{"formula": "InGaZnO4 in the amorphous state", "case": "Zn atom (with a share of the trapped electrons; neighbours O at 2.02, 2.05 and 2.09 Å; nearest metal Ga at 2.38 Å; 1.51 Å from the defect) at an O vacancy (charge 0; the missing O was bonded to 1 In, 1 Ga and 2 Zn; nearest metals Zn at 1.5 Å, Ga at 2.0 Å, Zn at 2.3 Å, In at 2.9 Å and Ga at 3.3 Å)", "xc": "r²SCAN ΔSCF", "remark": "not checked against measurements; a learned potential made the glass", "core-level Zn 2p binding-energy shift (relative to its element's mean in the defect-free film) [eV]": -0.01}
{"formula": "amorphous Ga-Zn oxide (Ga:Zn = 1:2)", "case": "Zn atom (neighbours O at 1.92, 1.94, 1.97 and 2.17 Å; nearest metal Ga at 2.91 Å; 2.41 Å from the defect) at interstitial H (charge +1; as a hydroxyl; nearest metals Zn at 2.3 Å, Zn at 2.4 Å, Ga at 2.5 Å, Zn at 2.5 Å and Zn at 2.6 Å)", "xc": "LAK ΔSCF on r²SCAN geometries", "remark": "not checked against measurements; a learned potential made the glass; without the cell's charged background, about 0.2 eV higher per unit of positive charge", "core-level Zn 2p binding-energy shift (relative to its element's mean in the defect-free film) [eV]": 0.73}
{"formula": "a-In–Ga–Zn–O with cation ratio In:Ga:Zn = 1:1:2", "case": "nearest metal to an H on metal at interstitial H (charge -1)", "xc": "HSE06 ΔSCF on r²SCAN geometries", "remark": "not checked against measurements; a learned potential made the glass; without the cell's charged background, about 0.2 eV higher per unit of positive charge; some sites include a lasting rearrangement of the glass; most sites probably have a lower form", "core-level Zn 2p binding-energy shift (relative to its element's mean in the defect-free film, mean over the 9 sites where it's bonded to 3 O and 1 H) [eV]": 0.15, "core-level Zn 2p binding-energy shift (relative to its element's mean in the defect-free film, mean over the 4 sites where it's bonded to 4 O and 1 H) [eV]": -0.13}
{"formula": "a-In–Ga–Zn–O with cation ratio In:Ga:Zn = 5:1:6", "case": "Zn atom (with a share of the trapped electrons; neighbours O at 1.94, 1.96 and 2.03 Å; nearest metal In at 2.64 Å; 2.23 Å from the defect) at an O vacancy (charge 0; the missing O was bonded to 2 In and 2 Zn; nearest metals In at 1.4 Å, Zn at 2.2 Å, Zn at 2.6 Å, Zn at 2.6 Å and In at 2.7 Å)", "xc": "LAK ΔSCF on r²SCAN geometries", "remark": "not checked against measurements; a learned potential made the glass", "core-level Zn 2p binding-energy shift (relative to its element's mean in the defect-free film) [eV]": 0.07}
{"formula": "wurtzite ZnO", "sg": "P63mc", "case": "N on O's site next to a vacancy of O, charge +1, atom: Zn with 1 N at 1.86 Å and 2 O at 1.93 Å, 1.9 Å from the defect", "xc": "r²SCAN ΔSCF", "remark": "such values missed their lab check, which had only other elements", "core-level Zn 2p binding-energy shift (relative to the perfect crystal) [eV]": 0.58, "initial-state part of the Zn 2p shift (relative to the perfect crystal) [eV]": 1.14, "final-state (screening) part of the Zn 2p shift (relative to the perfect crystal) [eV]": -0.56}
{"formula": "amorphous oxide of In and Zn in the atomic ratio 1:1", "case": "Zn atom (with a share of the trapped electrons; neighbours O at 2.02, 2.02 and 2.05 Å; nearest metal In at 2.71 Å; 1.7 Å from the defect) at an O vacancy (charge 0; the missing O was bonded to 2 In and 3 Zn; nearest metals Zn at 1.7 Å, In at 2.0 Å, Zn at 2.2 Å, Zn at 2.6 Å and In at 2.6 Å)", "xc": "r²SCAN ΔSCF", "remark": "not checked against measurements; a learned potential made the glass", "core-level Zn 2p binding-energy shift (relative to its element's mean in the defect-free film) [eV]": 0.14}
{"formula": "amorphous In-Zn oxide (In:Zn = 1:3)", "case": "Zn atom (neighbours O at 1.79, 1.92 and 1.98 Å; nearest metal Zn at 2.58 Å; 2.53 Å from the defect) at an O vacancy (charge +2; the missing O was bonded to 4 Zn; nearest metals Zn at 2.4 Å, Zn at 2.5 Å, Zn at 2.5 Å, Zn at 2.6 Å and Zn at 2.8 Å)", "xc": "r²SCAN ΔSCF", "remark": "not checked against measurements; a learned potential made the glass; without the cell's charged background, about 0.2 eV higher per unit of positive charge", "core-level Zn 2p binding-energy shift (relative to its element's mean in the defect-free film) [eV]": 0.53}
{"formula": "a-In–Ga–Zn–O with cation ratio In:Ga:Zn = 1:1:4", "case": "Zn atom (neighbours O at 1.88, 1.89 and 1.97 Å; nearest metal Zn at 2.95 Å; 2.38 Å from the defect) at an O vacancy (charge +2; the missing O was bonded to 1 In and 3 Zn; nearest metals In at 2.0 Å, Zn at 2.4 Å, Zn at 2.4 Å, Zn at 2.5 Å and Zn at 3.1 Å)", "xc": "HSE06 ΔSCF on r²SCAN geometries", "remark": "not checked against measurements; a learned potential made the glass; without the cell's charged background, about 0.2 eV higher per unit of positive charge", "core-level Zn 2p binding-energy shift (relative to its element's mean in the defect-free film) [eV]": 1.20}
{"formula": "a-In–Ga–Zn–O with cation ratio In:Ga:Zn = 3:1:2", "case": "Zn atom (neighbours O at 1.86, 1.91 and 1.97 Å; nearest metal Zn at 2.72 Å; 2.33 Å from the defect) at an O vacancy (charge +2; the missing O was bonded to 1 In, 1 Ga and 2 Zn; nearest metals Zn at 2.0 Å, Zn at 2.3 Å, In at 2.6 Å, Ga at 2.6 Å and In at 3.3 Å)", "xc": "LAK ΔSCF on r²SCAN geometries", "remark": "not checked against measurements; a learned potential made the glass; without the cell's charged background, about 0.2 eV higher per unit of positive charge", "core-level Zn 2p binding-energy shift (relative to its element's mean in the defect-free film) [eV]": 0.97}
{"formula": "amorphous oxide of Ga and Zn in the atomic ratio 1:5", "case": "Zn atom (with a share of the trapped electrons; neighbours O at 1.88, 1.99 and 2.09 Å; nearest metal Zn at 2.49 Å; 1.83 Å from the defect) at an O vacancy (charge 0; the missing O was bonded to 1 Ga and 3 Zn; nearest metals Zn at 1.3 Å, Zn at 1.6 Å, Zn at 1.8 Å, Ga at 2.3 Å and Zn at 3.3 Å)", "xc": "r²SCAN ΔSCF", "remark": "not checked against measurements; a learned potential made the glass", "core-level Zn 2p binding-energy shift (relative to its element's mean in the defect-free film) [eV]": -0.22}
{"formula": "amorphous oxide of In and Zn in the atomic ratio 1:5", "case": "Zn atom (neighbours O at 1.89, 1.96 and 2.00 Å; H at 1.71 Å; nearest metal Zn at 2.77 Å; 1.71 Å from the defect) at an O vacancy holding one H (charge +1; as H on metal; the missing O was bonded to 1 In and 3 Zn; nearest metals Zn at 1.9 Å, Zn at 2.0 Å, In at 2.4 Å, Zn at 2.8 Å and Zn at 3.1 Å)", "xc": "r²SCAN ΔSCF", "remark": "not checked against measurements; a learned potential made the glass; without the cell's charged background, about 0.2 eV higher per unit of positive charge", "core-level Zn 2p binding-energy shift (relative to its element's mean in the defect-free film) [eV]": 0.34}
{"formula": "a-In–Ga–Zn–O with cation ratio In:Ga:Zn = 2:1:2", "case": "metal with a share of the trapped electrons at an O vacancy (charge 0)", "xc": "r²SCAN ΔSCF", "remark": "not checked against measurements; a learned potential made the glass; some sites may ionize in a larger cell", "core-level Zn 2p binding-energy shift (relative to its element's mean in the defect-free film, mean over 7 sites where that is Zn) [eV]": 0.08, "core-level Zn 2p binding-energy shift (relative to its element's mean in the defect-free film, lowest of 7 sites where that is Zn) [eV]": -0.20, "core-level Zn 2p binding-energy shift (relative to its element's mean in the defect-free film, highest of 7 sites where that is Zn) [eV]": 0.34, "scatter (1σ) of the core-level Zn 2p binding-energy shift (over 7 sites where that is Zn) [eV]": 0.21}
{"formula": "amorphous In-Ga-Zn oxide (In:Ga:Zn = 2:1:1)", "case": "Zn atom (neighbours O at 1.96, 2.00, 2.07 and 2.16 Å; H at 1.72 Å; nearest metal Zn at 2.81 Å; 1.72 Å from the defect) at interstitial H (charge -1; as H on metal; nearest metals Zn at 1.7 Å, Zn at 1.8 Å, In at 2.1 Å, In at 3.1 Å and In at 3.3 Å)", "xc": "LAK ΔSCF on r²SCAN geometries", "remark": "not checked against measurements; a learned potential made the glass; usually not the lowest form at this charge; without the cell's charged background, about 0.2 eV higher per unit of positive charge", "core-level Zn 2p binding-energy shift (relative to its element's mean in the defect-free film) [eV]": -0.09}
{"formula": "amorphous oxide of In and Zn in the atomic ratio 5:1", "case": "Zn atom (neighbours O at 1.96, 2.02 and 2.08 Å; H at 1.68 Å; nearest metal Zn at 2.79 Å; 1.68 Å from the defect) at an O vacancy holding one H (charge +1; as H on metal; the missing O was bonded to 4 In and 1 Zn; nearest metals Zn at 1.9 Å, In at 2.4 Å, In at 2.6 Å, In at 2.8 Å and In at 2.8 Å)", "xc": "HSE06 ΔSCF on r²SCAN geometries", "remark": "not checked against measurements; a learned potential made the glass; without the cell's charged background, about 0.2 eV higher per unit of positive charge", "core-level Zn 2p binding-energy shift (relative to its element's mean in the defect-free film) [eV]": 0.51}
{"formula": "amorphous oxide of In and Zn in the atomic ratio 1:2", "case": "Zn atom (neighbours O at 2.00, 2.05, 2.10, 2.19 and 2.24 Å; nearest metal Zn at 2.93 Å), defect-free, quenched sample 2", "xc": "HSE06 ΔSCF on r²SCAN geometries", "remark": "not checked against measurements; a learned potential made the glass", "core-level Zn 2p binding-energy shift (relative to its element's mean in the defect-free film) [eV]": -0.15}
{"formula": "amorphous oxide of Ga and Zn in the atomic ratio 1:1", "case": "nearest metal to an H on metal at interstitial H (charge -1)", "xc": "LAK ΔSCF on r²SCAN geometries", "remark": "not checked against measurements; a learned potential made the glass; without the cell's charged background, about 0.2 eV higher per unit of positive charge; some sites include a lasting rearrangement of the glass; most sites probably have a lower form", "core-level Zn 2p binding-energy shift (relative to its element's mean in the defect-free film, mean over 6 sites where that is Zn) [eV]": -0.03, "core-level Zn 2p binding-energy shift (relative to its element's mean in the defect-free film, lowest of 6 sites where that is Zn) [eV]": -0.51, "core-level Zn 2p binding-energy shift (relative to its element's mean in the defect-free film, highest of 6 sites where that is Zn) [eV]": 0.44}